Simulation summary

formula  system  method  remark  result
amorphous SiO2 surface with an OH density of 4.1 nm⁻²  reaction [C7H17NO2Si]H* + HfCl4 → [C7H17NO2Si]HfCl3* + HCl at a full inhibitor layer of (3-aminopropyl)triethoxysilane (bound by APTES + H* → SiC7H18NO2* + C2H6O; 1.4 per nm²), 1.45 nm² cell  r2SCAN+rVV10  not checked against measurements; from a constrained structure, not a true saddle; one patch of a glass that a learned potential made; the products lie above the transition state; the slab has a lower form  transition-state energy (relative to the separated reactants) 0.31 eV
amorphous Si3N4 film surface with NH2 and NH site densities of 4.3 and 4.3 nm⁻², respectively  reaction [C7H5O2]* + HfCl4 → Cl* + [C7H5O2]HfCl3 at a full inhibitor layer of benzoic acid (bound by PhCOOH + NH2* → C7H5O2* + NH3; 4.3 per nm²), 1.16 nm² cell  HSE06-D3(BJ)//r2SCAN+rVV10  not checked against measurements; a higher saddle may lie on the way; its edge-sharing tetrahedra may be unusually reactive; one patch of a glass that a learned potential made; the slab has a lower form  transition-state energy (relative to the separated reactants) 2.25 eV; activation barrier (from the adsorbed state) 2.76 eV